Calculated properties

DFT-r2SCAN run on hexagonal Zr6IrSn2 [P-62m], 193Ir Mössbauer spectrum finished: δ(Ir) relative to metallic Ir = 2.72 mm/s